DFT results

[PBEsol (partly with r2SCAN force constants) + T-matrix and Boltzmann transport] ZnInGaO4 (R3m), Mn on Zn's site, ordered model, charge +1, 4 unpaired electrons, no free-carrier scattering, 1e20 defects/cm³ (remark: the same calculation in r2SCAN missed its lab check on dopants that give free carriers; the defect's scattering is probably a little low; leaves out scattering by the defect's spin or reorientation; the real, disordered material conducts heat much less well): avg. phonon-defect relaxation rate 1/τ_def (f = 0.5 THz) = 0.013 ns⁻¹, avg. phonon-defect relaxation rate 1/τ_def (f = 1 THz) = 0.23 ns⁻¹, avg. phonon-defect relaxation rate 1/τ_def (f = 1.5 THz) = 1.4 ns⁻¹, avg. phonon-defect relaxation rate 1/τ_def (f = 2 THz) = 5.0 ns⁻¹, avg. phonon-defect relaxation rate 1/τ_def (f = 3 THz) = 54 ns⁻¹, avg. phonon-defect relaxation rate 1/τ_def (f = 4 THz) = 35 ns⁻¹
[r2SCAN + T-matrix and Boltzmann transport] 2H-AlN, substitutional silicon impurity at the nitrogen site, charge +1, 2 unpaired electrons, no free-carrier scattering, 1e20 defects/cm³ (remark: this method missed its lab check on dopants that give free carriers; the defect's scattering is probably a little low; leaves out scattering by the defect's spin or reorientation): avg. phonon-defect relaxation rate 1/τ_def (f = 2 THz) = 8.6 ns⁻¹, avg. phonon-defect relaxation rate 1/τ_def (f = 3 THz) = 110 ns⁻¹, avg. phonon-defect relaxation rate 1/τ_def (f = 4 THz) = 460 ns⁻¹, avg. phonon-defect relaxation rate 1/τ_def (f = 6 THz) = 190 ns⁻¹, avg. phonon-defect relaxation rate 1/τ_def (f = 8 THz) = 180 ns⁻¹, avg. phonon-defect relaxation rate 1/τ_def (f = 12 THz) = 180 ns⁻¹